Computed values

Within DFT-r2SCAN, the (001) face of GdFeO3-type SRO (8.3 Å thin film) (remark: doubtful: it includes the strain energy of another functional's geometry) is found to have an E_surf of 1.3 J m⁻².
Within DFT-PBEsol, the (112̄0) face of ferroelectric lithium niobate (R3c) (10.3 Å thin film) is found to have a valence band maximum below the vacuum level of 7.0 eV.
Si_Ga (site 5 of 5) in trigonal AlGa₅In₂Se₈ (P3m1) (on 1 of 20 sublattice sites) was studied in r2SCAN+D3(BJ), where its a-axis lattice constant equals 3.816 angstrom, its unit cell dimension c equals 32.62 angstrom, its ⟨dNN⟩ (dopant site, 4-fold coordination) equals 2.394 angstrom and its lattice volume change on a per-atom basis equals -0.255 %.
The (001) face of orthorhombic SnCu₂Ag (Cmcm) (4.4 Å thin film) was studied in DFT-PBEsol, where its average DOS within approximately ±0.2 eV of the Fermi level equals 0.514 states/eV per atom.
Cd2HgZn2S5 (R3m) was studied in MACE-MPA-0 (machine-learned potential), where its heat of formation equals -0.6 eV per atom.
Within PBE+rVV10L, a slab model of the (100) surface of BiMgK (≈7-Å-thick layer, indices in the ordered crystal's lattice basis) is found to have a valence band maximum below the vacuum level of 3.6 eV.
Within DFT-PBE, the (112̄0) face of trigonal AlBN₂ (P3m1) (8.6 Å thin film) is found to have a calculated bandgap of 2.7 eV.
Within WC, silver (remark: doubtful) is found to have an average DOS within approximately ±0.4 eV of the Fermi level of 0.324 states/eV per atom.